{"compound": "orthorhombic Hf2ZrSnO8", "space_group": "Pmm2", "method": "PBEsol", "formation energy [eV/atom]": -3.03}
{"compound": "tetragonal Ga2Al3NAs4", "space_group": "I-4m2", "method": "PET-OMat-S (machine-learned potential)", "formation energy [eV/atom]": -0.41}